Formula; Symmetry; Theory; net spin moment [μB/atom]
Fe₃O₂F₅; P2₁/c, No. 14; r2SCAN+U; 0.00
In3Ge2; Pm-3m; r2SCAN meta-GGA; 0.00
CuFeSe₂; P4̄2m, No. 111; r2SCAN meta-GGA; 0.00
GeSi3; R-3m; r2SCAN meta-GGA; 0.00
Zn₃AlAs₃; Cm, No. 8; r2SCAN+rVV10; 0.00
CuNiRu₂O₆; Pc, No. 7; r2SCAN+U; 0.00
RuNb₂O₇; Pnna, No. 52; r2SCAN+rVV10; 0.00
NiIn₂Sb₃; Amm2, No. 38; r2SCAN+rVV10; 0.00
LaHfO; Pmma, No. 51; r2SCAN+rVV10; 0.00
Mn₆Si₂B; P6̄2m, No. 189; r2SCAN meta-GGA; 1.96
PON; C2, No. 5; r2SCAN meta-GGA; 0.00
Pt₄Ge; P4̄2₁c, No. 114; r2SCAN meta-GGA; 0.00
AgTaS₃; Cc, No. 9; r2SCAN meta-GGA; 0.00
SnSb₂O₇; P2₁/c, No. 14; r2SCAN+rVV10; 0.00
Mo₂O₅; I4₁/amd, No. 141; r2SCAN meta-GGA; 0.00
Ti₃V₁₀O₁₆; R3̄m, No. 166; r2SCAN+U; 0.00